{"compound": "NiIrSi4", "space_group": "R-3m", "method": "OFR2", "formation energy [eV per atom]": -0.43}
{"compound": "GaCu7", "space_group": "Fm-3m", "method": "HSE06", "formation energy [eV per atom]": -0.07}
{"compound": "Mg3SnSe4", "space_group": "Cmmm", "method": "optB88-vdW", "formation energy [eV per atom]": -1.14}
{"compound": "Zn2Cd4Se2Te3S", "space_group": "P1", "method": "LDA", "remark": "doubtful: it includes the strain energy of another functional's geometry", "formation energy [eV per atom]": -0.46}
{"compound": "ZnMgGeO4", "space_group": "Imma", "method": "r2SCAN+rVV10", "remark": "doubtful: it includes the strain energy of another functional's geometry", "formation energy [eV per atom]": -2.21}
{"compound": "Al2GaInN3As", "space_group": "Pm", "method": "r2SCAN", "formation energy [eV per atom]": -0.46}
{"compound": "BiPtTe", "space_group": "Pmn2_1", "method": "vdW-DF-cx", "formation energy [eV per atom]": -0.21}
{"compound": "Pt3Si2", "space_group": "R-3m", "method": "r2SCAN", "formation energy [eV per atom]": -0.42}